DFT results

1. CaHfPd<sub>6</sub> (#123), Ba substitutional on Ca (Ba<sub>Ca</sub>), substitution level 1/4: r²SCAN substitution energy 1.0 eV
2. ScHfPd4Ga2 (P-6m2), W substituting for Hf, 1 in 4: SevenNet-l3i5 (machine-learned potential) substitution energy 3.1 eV
3. Ga2SeS, Sb substituting for Se in a sheet, 1 in 8: PBEsol substitution energy 2.4 eV
4. orthorhombic LaGaO3 (Pnma), Co substituting for Ga, 1 in 8: r²SCAN (remark: doubtful: two programs disagree under PBEsol) substitution energy 2.5 eV
5. δ-Al<sub>3</sub>Ni<sub>2</sub>, Li substitutional on Al (Li<sub>Al</sub>) (6-fold site), substitution level 1/18: r2SCAN+rVV10 substitution energy 1.7 eV
6. rhombohedral BaO<sub>3</sub>Ti, Na substitutional on Ti (Na<sub>Ti</sub>), substitution level 1/7: SCAN (remark: doubtful: it includes the strain energy of another functional's geometry) substitution energy 10.3 eV
7. F<sub>5</sub>SrZn (#15), La substitutional on Sr (La<sub>Sr</sub>), substitution level 1/4: HSE06 (remark: doubtful: it includes the strain energy of another functional's geometry) substitution energy -6.2 eV
8. S<sub>8</sub>TiZr<sub>3</sub>, P substitutional on S (P<sub>S</sub>) (next to 1 Ti and 2 Zr) in a sheet, substitution level 1/24: r2SCAN+SOC (remark: doubtful: it includes the strain energy of another functional's geometry) substitution energy 2.9 eV
9. CGe<sub>3</sub>Te<sub>4</sub>Y<sub>8</sub> (#166), As substitutional on Ge (As<sub>Ge</sub>), substitution level 1/6: r²SCAN substitution energy -1.9 eV
10. In<sub>2</sub>S<sub>2</sub>Se<sub>2</sub>Zn (#1), As substitutional on S (As<sub>S</sub>) (site 2 of 2), substitution level 1/10: PBEsol substitution energy 1.9 eV
11. D019 InTi<sub>3</sub>, Y substitutional on In (Y<sub>In</sub>), substitution level 1/6: SevenNet-0 (machine-learned potential) substitution energy 1.7 eV
12. NaScIn2Cl6 (R3, #146), tellurium on the chlorine site (next to 1 Na and 1 Sc), site fraction 1/18: MACE-MPA-0 (machine-learned potential) substitution energy 2.4 eV
13. wolframite-type O<sub>4</sub>ScTa (#13), As substitutional on O (As<sub>O</sub>) (next to 2 Sc and 1 Ta), substitution level 1/16: r²SCAN substitution energy 8.4 eV
14. Ag<sub>4</sub>Se<sub>5</sub>Te (#87), S substitutional on Se (S<sub>Se</sub>) (next to 5 Ag and 1 Te), substitution level 1/15: r²SCAN substitution energy 0.1 eV
15. Si<sub>3</sub>Ta<sub>5</sub> (#69), In substitutional on Ta (In<sub>Ta</sub>) (11-fold site), substitution level 1/20: PET-OMat-S (machine-learned potential) substitution energy 2.9 eV
16. AgCd2GaS4 (Pmn21), Ni substituting for Ga, 1 in 4: N12 (remark: doubtful: it includes the strain energy of another functional's geometry) substitution energy 2.7 eV
17. MoSe<sub>3</sub>TeTi (#156), As substitutional on Se (As<sub>Se</sub>) (site 2 of 3), substitution level 1/12: HSE06 (remark: doubtful: it includes the strain energy of another functional's geometry) substitution energy 1.5 eV
18. Ba2MgB2O6 (R-3m), Cl substituting for O, 1 in 24: r2SCAN+D3(BJ) substitution energy 5.1 eV
19. Nb2Pd (Fmmm), W substituting for Nb, 1 in 18: HSE06 substitution energy 0.4 eV
20. AgBa<sub>2</sub>CoN (#123), B substitutional on N (B<sub>N</sub>), substitution level 1/6: r2SCAN+SOC (remark: doubtful: it includes the strain energy of another functional's geometry) substitution energy 2.8 eV
21. Ba<sub>2</sub>Bi<sub>2</sub>Zn (#15), Sn substitutional on Bi (Sn<sub>Bi</sub>), substitution level 1/12: HSE06 (remark: doubtful: it includes the strain energy of another functional's geometry) substitution energy 1.2 eV
22. Y5Al3C4 (P4/mbm), Si substituting for C (next to 1 Al), 1 in 16: BLYP (remark: doubtful: it includes the strain energy of another functional's geometry) substitution energy 2.0 eV
23. LN-type O<sub>3</sub>TiZn, Mg substitutional on Zn (Mg<sub>Zn</sub>), substitution level 1/8: PBEsol substitution energy -2.9 eV
24. Ba2CaAl2P4 (P-1), Sc substituting for Ca, 1 in 4: HSE06 substitution energy 0.0 eV